Computed values

revPBE predicts that cubic Ag1 Cl6 K1 W1 (F$\bar{4}$3m) (remark: doubtful: it includes the strain energy of another functional's geometry) has a ΔE$_f$ of -0.79 eV per atom. AM05 gives tetragonal Ba2 O6 Ti1 Zr1 (P4mm) a ΔE$_f$ of -3.35 eV per atom. PET-OMAD-S (machine-learned potential) gives trigonal Al2 As6 Ga1 In3 (P3m1) a ΔE$_f$ of -0.27 eV per atom. LDA predicts that rammelsbergite (NiAs$_2$) has a ΔE$_f$ of -0.32 eV per atom.